At the SevenNet-l3i5 (machine-learned potential) level, VCoGe2 (space group P4/nmm, no. 129) (biaxially strained by -0.5% in the (001) plane) shows a strain energy per atom of 0.494 meV atom⁻¹ and an average of the two in-plane principal stresses (tension taken as positive) of -1.139 GPa.

At the r2SCAN level, FeCo4Cu3 (space group Pmmm) (+2% biaxial strain in the (100) plane) shows a magnetic moment of 1.30 μ_B/atom.

At the HSE06 level, Na4LiI5 (space group R-3m, no. 166) shows an average volume per atom of 32.7 Å³/atom.

At the r2SCAN level, ScZrFeGe2 (space group C2/m, no. 12) shows a calculated energy band gap of 0.00 eV.